Computed values

Zr$_2$Cu$_3$NaO$_6$ (space group P6$_3$/mcm, #193) by DFT-r2SCAN => net magnetic moment 0.00 μB per atom
HfNi4Cu (space group F-43m) by DFT-r2SCAN => net magnetic moment 0.00 μB per atom